Crystal  Case  Theory  Remark  Result
the aqueous cleavage of the Zn-O bond of Zn(OH)(H2O)2-OIn(OH)2(H2O) (a cluster model of an oxide of In, Ga, Zn or Sn, such as IGZO or ITO) by H3PO4  3 further explicit waters, etchant at 1 mol/L, an alternative to the lowest path found, a path on which the metal first binds the new group  LC-ωPBE-D3(BJ)/SMD//B3LYP-D4  this method missed its lab check; the metal has fewer neighbors than in many solids, so may react far more easily than its film; the metal may hold too few waters; ωB97M-V's barriers on metals are below measured ones; forms with a further bridge, which can be much lower, were left out  Gibbs free energy barrier at 25 °C (largest rise from the reactants or any preceding minimum) 31.5 kJ/mol
Ge–Ge scission by HF in aqueous media (germanium modeled as the Ge(OH)2F–GeH3 cluster)  extra explicit waters: 3, etchant: 1 M, mechanism: associative, path: alternative to the lowest found  LC-ωPBE-D3(BJ)/SMD//B3LYP-D4  this method missed its lab check; the vibrations don't confirm a saddle; ωB97M-V's barriers for Ge and SiGe are far above those from measured etch rates  Gibbs free energy barrier at 25 °C (largest rise from the reactants or any preceding minimum) 190.8 kJ/mol
splitting of the Si–Cl bond in Si(SiH3)3–Cl (a cluster mimicking Si after halogen-based etching) on reaction with HF under aqueous conditions  adduct-free direct alternative to the lowest reaction path identified, at 1 M etchant with 4 more explicit waters  ωB97M-V/SMD//B3LYP-D4  this method missed its lab check  Gibbs free energy barrier at 25 °C (largest rise from the reactants or any preceding minimum) 36.6 kJ/mol
aqueous reaction Si(OH)3-NHSiH3 + F⁻ (Si–N cleavage, SiN_x cluster model)  associative pathway, 4 additional explicit waters, etchant concentration 1 mol/L  ωB97M-V/SMD//B3LYP-D4  this method missed its lab check; ωB97M-V's Si-N barriers are far below those from measured etch rates  Gibbs free energy barrier at 25 °C (largest rise from the reactants or any preceding minimum) 58.8 kJ/mol; per-bond log10 TST rate (rate in s⁻¹) for 1 M etchant at T = 25 °C 2.5; decimal logarithm of the second-order Eyring rate coefficient per bond in dm³ mol⁻¹ s⁻¹ at 25 °C and infinite dilution 2.5
the aqueous oxidation of the Ge-Si bond of Ge(SiH3)(OH)2-SiH3 (a cluster model of SiGe) by H2O2  no further explicit waters, etchant at 1 mol/L, multistep oxidation  DLPNO-CCSD(T)/CBS//B3LYP-D4 plus ωB97M-V/SMD solvation  this method missed its lab check; ωB97M-V's barriers for Ge and SiGe are far above those from measured etch rates  Gibbs free energy barrier at 25 °C (largest rise from the reactants or any preceding minimum) 121.4 kJ/mol; per-bond log10 TST rate (rate in s⁻¹) for 1 M etchant at T = 25 °C -8.5
neutral In–As bond hydrolysis in In(OH)2(H2O)–AsH2 (InAs cluster model) in water  hydrolysis in pure H₂O, 4 explicit waters in addition to the reactants  PBE0-D3(BJ)/SMD//B3LYP-D4  this method missed its lab check; the metal has fewer neighbors than in many solids, so may react far more easily than its film; the metal may hold too few waters; ωB97M-V's barriers on metals are below measured ones  Gibbs free energy barrier at 25 °C (largest rise from the reactants or any preceding minimum) 92.8 kJ/mol; lg(k/s⁻¹) per bond from Eyring theory in pure H2O at 25 °C -3.5
reaction of HF with the gallium silicate model compound Ga(OH)2(H2O)-OSi(OH)3 to break the Ga–O bond under aqueous conditions  3 additional explicit H₂O, etchant at 1 mol L⁻¹, path starting with binding of the new group at the metal center  ωB97M-V/SMD//B3LYP-D4  this method missed its lab check; the metal has fewer neighbors than in many solids, so may react far more easily than its film; the metal may hold too few waters; ωB97M-V's barriers on metals are below measured ones; forms with a further bridge, which can be much lower, were left out  Gibbs free energy barrier at 25 °C (largest rise from the reactants or any preceding minimum) 29.9 kJ/mol; per-bond log10 TST rate (rate in s⁻¹) for 1 M etchant at T = 25 °C 7.6
H3O⁺-assisted hydrolysis of SiF3–OSi(OH)3 (a cluster mimicking SiO2) at the Si–O bond in water  associative pathway, 4 additional explicit waters, etchant concentration 1 mol/L  PBE0-D3(BJ)/SMD//B3LYP-D4  this method missed its lab check; probably too high, as the hydronium must stay beside the bond  Gibbs free energy barrier at 25 °C (largest rise from the reactants or any preceding minimum) 49.4 kJ/mol; per-bond log10 TST rate (rate in s⁻¹) for 1 M etchant at T = 25 °C 4.1
NH4⁺-aided hydrolytic cleavage of Si-O in Si(OSiH3)3-OH in water, Si(OSiH3)3-OH being a cluster model of SiO2  extra explicit waters: 3, etchant: 1 M, mechanism: associative, path: alternative to the lowest found  ωB97M-V/SMD//B3LYP-D4  this method missed its lab check  Gibbs free energy barrier at 25 °C (largest rise from the reactants or any preceding minimum) 98.8 kJ/mol
NH4⁺-assisted Ti–O cleavage by aqueous HF2⁻ in the Ti(OH)3-OTi(OH)3 model of TiO2  explicit solvation by 3 further H2O, 1 mol/L etchant with its constituents already together, a pathway other than the lowest identified, initiated by coordination of the new group to the metal  PBE0-D3(BJ)/SMD//B3LYP-D4  this method missed its lab check; the metal has fewer neighbors than in many solids, so may react far more easily than its film; the metal may hold too few waters; ωB97M-V's barriers on metals are below measured ones; forms with a further bridge, which can be much lower, were left out  Gibbs free energy barrier at 25 °C (largest rise from the reactants or any preceding minimum) 55.6 kJ/mol
reaction of F⁻ and NH4⁺ with GeH2(OH)-GeH3 in water breaking the Ge-Ge bond (cluster model of Ge)  1 mol dm⁻³ preassociated etchant, 3 further water molecules treated explicitly, direct adduct-free route, not the lowest-lying one located  ωB97M-V/C-PCM//B3LYP-D4  this method missed its lab check; ωB97M-V's barriers for Ge and SiGe are far above those from measured etch rates  Gibbs free energy barrier at 25 °C (largest rise from the reactants or any preceding minimum) 121.4 kJ/mol
the aqueous cleavage of the Sn-O bond of Sn(CH3)(OH)2-OSn(OH)2CH3 (a cluster model of a tin-oxo resist) by water  3 further explicit waters, in pure water, hydrolysis  ωB97M-V/SMD//B3LYP-D4  this method missed its lab check; the metal has fewer neighbors than in many solids, so may react far more easily than its film; the metal may hold too few waters; ωB97M-V's barriers on metals are below measured ones; forms with a further bridge, which can be much lower, were left out  Gibbs free energy barrier at 25 °C (largest rise from the reactants or any preceding minimum) 19.7 kJ/mol; lg(k/s⁻¹) per bond from Eyring theory in pure H2O at 25 °C 9.4
the aqueous cleavage of the Ge-O bond of Ge(OH)2F-OSiH3 (a cluster model of SiGe's oxide) by H3PO4  3 further explicit waters, etchant at 1 mol/L, associative path  PBE0-D3(BJ)/SMD//B3LYP-D4  this method missed its lab check  Gibbs free energy barrier at 25 °C (largest rise from the reactants or any preceding minimum) 52.6 kJ/mol; per-bond log10 TST rate (rate in s⁻¹) for 1 M etchant at T = 25 °C 3.6
the aqueous cleavage of the Si-C bond of SiF3-C2H5 (a cluster model of a low-k film, as made or after a plasma) by OH⁻  3 further explicit waters, etchant at 1 mol/L, an alternative to the lowest path found, associative path  ωB97M-V/C-PCM//B3LYP-D4  this method missed its lab check  Gibbs free energy barrier at 25 °C (largest rise from the reactants or any preceding minimum) 144.3 kJ/mol
the aqueous cleavage of the Si-H bond of Si(SiH3)2F-H (a cluster model of silicon) by OH⁻ with N(CH3)4⁺  3 further explicit waters, etchant at 1 mol/L, its parts already together, an alternative to the lowest path found, associative path  r2SCAN-D4/SMD//B3LYP-D4  this method missed its lab check; rough, as a constrained structure stands in for a saddle  Gibbs free energy barrier at 25 °C (largest rise from the reactants or any preceding minimum) 42.3 kJ/mol
aqueous cleavage of the Ga-O bond of Ga(OH)2(H2O)-OZn(OH)(H2O)2 (a cluster model of an oxide of In, Ga, Zn or Sn, such as IGZO or ITO) by water  hydrolysis in pure H₂O, 3 explicit waters in addition to the reactants  ωB97M-V/SMD//B3LYP-D4  this method missed its lab check; the metal has fewer neighbors than in many solids, so may react far more easily than its film; the metal may hold too few waters; ωB97M-V's barriers on metals are below measured ones; forms with a further bridge, which can be much lower, were left out  Gibbs free energy barrier at 25 °C (largest rise from the reactants or any preceding minimum) 29.4 kJ/mol; lg(k/s⁻¹) per bond from Eyring theory in pure H2O at 25 °C 7.6
the aqueous cleavage of the Si-N bond of Si(NHSiH3)(OH)2-NHSiH3 (a cluster model of silicon nitride) by F⁻ with NH4⁺  3 further explicit waters, etchant at 1 mol/L, its parts already together, associative path  ωB97M-V/C-PCM//B3LYP-D4  this method missed its lab check; ωB97M-V's Si-N barriers are far below those from measured etch rates  Gibbs free energy barrier at 25 °C (largest rise from the reactants or any preceding minimum) 47.8 kJ/mol; log10(k_Eyring/s⁻¹) per bond at 25 °C with 1 mol/L pre-associated etchant 4.4
aqueous F⁻-induced Si–Si bond cleavage in SiH3–SiH3, a cluster model for silicon  associative pathway, 6 additional explicit waters, etchant concentration 1 mol/L  ωB97M-V/SMD//B3LYP-D4  this method missed its lab check; rough, as its top isn't a saddle  Gibbs free energy barrier at 25 °C (largest rise from the reactants or any preceding minimum) 80.4 kJ/mol; per-bond log10 TST rate (rate in s⁻¹) for 1 M etchant at T = 25 °C -1.3; decimal logarithm of the second-order Eyring rate coefficient per bond in dm³ mol⁻¹ s⁻¹ at 25 °C and infinite dilution -1.3
aqueous-phase Si-H oxidation of Si(OH)3-H by H2O2 with HF  3 extra explicit H2O, preassociated etchant at 1 mol/L, multistep oxidation  ωB97M-V/C-PCM//B3LYP-D4  this method missed its lab check  Gibbs free energy barrier at 25 °C (largest rise from the reactants or any preceding minimum) 118.8 kJ/mol; log10(k_Eyring/s⁻¹) per bond at 25 °C with 1 mol/L pre-associated etchant -8.0
combined attack of HF and H3O⁺ on a Ge(OGeH3)(OH)2-OGeH3 cluster representing GeO2 with Ge–O bond rupture in aqueous medium  with 3 extra water molecules treated explicitly, 1 mol L⁻¹ preassembled etchant, via an associative pathway  ωB97M-V/C-PCM//B3LYP-D4  this method missed its lab check  Gibbs free energy barrier at 25 °C (largest rise from the reactants or any preceding minimum) 38.6 kJ/mol; log10(k_Eyring/s⁻¹) per bond at 25 °C with 1 mol/L pre-associated etchant 6.0
the aqueous cleavage of the Ge-H bond of Ge(SiH3)3-H (a cluster model of SiGe) by OH⁻ with N(CH3)4⁺  3 further explicit waters, etchant at 1 mol/L, its parts already together, direct path with no adduct  LC-ωPBE-D3(BJ)/SMD//B3LYP-D4  this method missed its lab check; rough, as its top isn't a saddle; ωB97M-V's barriers for Ge and SiGe are far above those from measured etch rates  Gibbs free energy barrier at 25 °C (largest rise from the reactants or any preceding minimum) 126.5 kJ/mol; log10(k_Eyring/s⁻¹) per bond at 25 °C with 1 mol/L pre-associated etchant -9.4
the aqueous cleavage of the Si-O bond of Si(CH3)(OH)2-OSi(OH)3 (a cluster model of a low-k organosilicate) by H2PO4⁻  3 further explicit waters, etchant at 1 mol/L, associative path  LC-ωPBE-D3(BJ)/SMD//B3LYP-D4  this method missed its lab check  Gibbs free energy barrier at 25 °C (largest rise from the reactants or any preceding minimum) 79.1 kJ/mol; per-bond log10 TST rate (rate in s⁻¹) for 1 M etchant at T = 25 °C -1.1
Si–Ge oxidation by Br2(aq) in SiGe modeled as the SiH2(GeH3)-GeH3 cluster  oxidation by a one-step mechanism, 1 mol dm⁻³ etchant, 3 explicit water molecules added  ωB97M-V/SMD//B3LYP-D4  this method missed its lab check; ωB97M-V's barriers for Ge and SiGe are far above those from measured etch rates  Gibbs free energy barrier at 25 °C (largest rise from the reactants or any preceding minimum) 105.7 kJ/mol; per-bond log10 TST rate (rate in s⁻¹) for 1 M etchant at T = 25 °C -5.7; decimal logarithm of the second-order Eyring rate coefficient per bond in dm³ mol⁻¹ s⁻¹ at 25 °C and infinite dilution -5.7
aqueous Ti-O scission with H3PO4 as the etching species (Ti(OH)3-OTi(OH)3 cluster for TiO2)  +2 explicit H₂O, c(etchant) = 1 mol/L, metal first coordinates the entering group, alternative to the most favorable path found  ωB97M-V/SMD//B3LYP-D4  this method missed its lab check; the metal has fewer neighbors than in many solids, so may react far more easily than its film; the metal may hold too few waters; ωB97M-V's barriers on metals are below measured ones; forms with a further bridge, which can be much lower, were left out  Gibbs free energy barrier at 25 °C (largest rise from the reactants or any preceding minimum) 57.1 kJ/mol
the aqueous cleavage of the Ti-N bond of Ti(NH2)3-NHTi(NH2)3 (a cluster model of a nitrogen-rich nitride of Ti) by HF with H3O⁺  3 further explicit waters, etchant at 1 mol/L, its parts already together, a path on which the metal first binds the new group  PBE0-D3(BJ)/SMD//B3LYP-D4  this method missed its lab check; the metal has fewer neighbors than in many solids, so may react far more easily than its film; the metal may hold too few waters; ωB97M-V's barriers on metals are below measured ones; forms with a further bridge, which can be much lower, were left out  Gibbs free energy barrier at 25 °C (largest rise from the reactants or any preceding minimum) 44.6 kJ/mol; log10(k_Eyring/s⁻¹) per bond at 25 °C with 1 mol/L pre-associated etchant 5.0
oxidation of the Si-Si bond of cluster-model silicon, SiH3-SiH3, by the HO2⁻ ion in water  4 extra explicit H2O, [etchant] = 1 M, multistep oxidation, not the lowest path found  PBE0-D3(BJ)/SMD//B3LYP-D4  this method missed its lab check  Gibbs free energy barrier at 25 °C (largest rise from the reactants or any preceding minimum) 51.8 kJ/mol
aqueous Si-Ge scission with HF as the etching species (Si(GeH3)(SiH3)(OH)-GeH3 cluster for SiGe)  associative pathway, 3 additional explicit waters, etchant concentration 1 mol/L  ωB97M-V/SMD//B3LYP-D4  this method missed its lab check; ωB97M-V's barriers for Ge and SiGe are far above those from measured etch rates  Gibbs free energy barrier at 25 °C (largest rise from the reactants or any preceding minimum) 72.0 kJ/mol; per-bond log10 TST rate (rate in s⁻¹) for 1 M etchant at T = 25 °C 0.2; decimal logarithm of the second-order Eyring rate coefficient per bond in dm³ mol⁻¹ s⁻¹ at 25 °C and infinite dilution 0.2
the aqueous oxidation of the Si-Ge bond of SiH(GeH3)(OH)-GeH3 (a cluster model of SiGe) by H2O2 with F⁻  3 further explicit waters, etchant at 1 mol/L, its parts already together, multistep oxidation  LC-ωPBE-D3(BJ)/SMD//B3LYP-D4  this method missed its lab check; ωB97M-V's barriers for Ge and SiGe are far above those from measured etch rates  Gibbs free energy barrier at 25 °C (largest rise from the reactants or any preceding minimum) 88.3 kJ/mol; log10(k_Eyring/s⁻¹) per bond at 25 °C with 1 mol/L pre-associated etchant -2.7
the aqueous oxidation of the Si-Ge bond of Si(GeH3)2F-GeH3 (a cluster model of SiGe) by HO2⁻  3 further explicit waters, etchant at 1 mol/L, multistep oxidation  PBE0-D3(BJ)/SMD//B3LYP-D4  this method missed its lab check; another of the molecules may react from a side branch more easily; ωB97M-V's barriers for Ge and SiGe are far above those from measured etch rates  Gibbs free energy barrier at 25 °C (largest rise from the reactants or any preceding minimum) 26.7 kJ/mol; per-bond log10 TST rate (rate in s⁻¹) for 1 M etchant at T = 25 °C 8.1
aqueous-phase H3O⁺-promoted hydrolysis of the Si–O linkage in Si(OH)3-OH  A-type (associative) path, +1 explicit H2O, 1 M etchant  DLPNO-CCSD(T)/CBS//B3LYP-D4 plus ωB97M-V/SMD solvation  this method missed its lab check; with so few waters the barrier may be far off  Gibbs free energy barrier at 25 °C (largest rise from the reactants or any preceding minimum) 58.6 kJ/mol; per-bond log10 TST rate (rate in s⁻¹) for 1 M etchant at T = 25 °C 2.5
aqueous cleavage of the Zn-O bond of Zn(OH)(H2O)2-OGa(OH)2(H2O) (a cluster model of an oxide of In, Ga, Zn or Sn, such as IGZO or ITO) by H2O2 (keeping its O-O bond)  3 additional explicit H₂O, etchant at 1 mol L⁻¹, path starting with binding of the new group at the metal center  ωB97M-V/C-PCM//B3LYP-D4  this method missed its lab check; the metal has fewer neighbors than in many solids, so may react far more easily than its film; the metal may hold too few waters; ωB97M-V's barriers on metals are below measured ones; forms with a further bridge, which can be much lower, were left out  Gibbs free energy barrier at 25 °C (largest rise from the reactants or any preceding minimum) 35.4 kJ/mol; per-bond log10 TST rate (rate in s⁻¹) for 1 M etchant at T = 25 °C 6.6
aqueous Sc-N scission with HCl as the etching species (ScF2(H2O)-NHSc(OH)2(H2O) cluster for ScN)  3 more waters included explicitly, 1 mol dm⁻³ etchant with its components already associated, metal first takes up the new ligand  LC-ωPBE-D3(BJ)/SMD//B3LYP-D4  this method missed its lab check; the metal has fewer neighbors than in many solids, so may react far more easily than its film; the metal may hold too few waters; ωB97M-V's barriers on metals are below measured ones; forms with a further bridge, which can be much lower, were left out  Gibbs free energy barrier at 25 °C (largest rise from the reactants or any preceding minimum) 55.8 kJ/mol; log10(k_Eyring/s⁻¹) per bond at 25 °C with 1 mol/L pre-associated etchant 3.0